{"formula": "C15 CaPd₂(111) surface", "xc": "DFT (r2SCAN)", "work function [eV]": 2.82}
{"formula": "Tm3InN", "sg": "Pm-3m", "case": "(211) surface", "xc": "DFT (r2SCAN)", "work function [eV]": 2.97}
{"formula": "BaIr2In5", "sg": "Immm", "case": "(001) surface", "xc": "DFT (r2SCAN)", "work function [eV]": 3.29}
{"formula": "SrRh₂Sb₂(100) surface", "sg": "P4/nmm", "xc": "r2SCAN+rVV10", "work function [eV]": 3.95}
{"formula": "NbW₄(011̄8) surface", "sg": "R3̄m", "xc": "DFT (r2SCAN)", "work function [eV]": 4.36}
{"formula": "gamma′-Pt₃Al(110) surface", "xc": "DFT (r2SCAN)", "work function [eV]": 4.82}
{"formula": "Sc₅Ga₂Sb(112) surface", "sg": "Cmcm", "xc": "r2SCAN+rVV10", "work function [eV]": 3.78}
{"formula": "CrSi2-type niobium digermanide(112̄1) surface", "xc": "DFT (r2SCAN)", "work function [eV]": 4.32}
{"formula": "Y₃Al₄(112) surface", "sg": "Immm", "xc": "DFT (r2SCAN)", "work function [eV]": 3.50}
{"formula": "TcCoGe₄(101) surface", "sg": "I4/mcm", "case": "treated as non-magnetic", "xc": "DFT (r2SCAN)", "work function [eV]": 4.41}
{"formula": "NaCd3O4", "sg": "Cmmm", "case": "(201) surface", "xc": "DFT (r2SCAN)", "work function [eV]": 5.10}
{"formula": "Zr₂RhAl₃(101̄4) surface", "sg": "R3̄m", "xc": "DFT (r2SCAN)", "work function [eV]": 4.18}